First-principles data

Ba4SnGe3O12 in P1, biaxially strained by -2% in the (001) plane by r2SCAN (remark: doubtful: two programs disagree under PBEsol) → total energy per atom referenced to zero strain 5.244 meV atom⁻¹
Ca2Pd4AgSb3 in P-4m2 by PET-OMat-S (machine-learned potential) → C44 12.69 GPa, νH 0.421, longitudinal wave speed cL in a polycrystal 3.651 km s⁻¹, transverse sound velocity vt of the polycrystalline aggregate 1.346 km s⁻¹, elastic-constant Debye temperature TD 161.6 K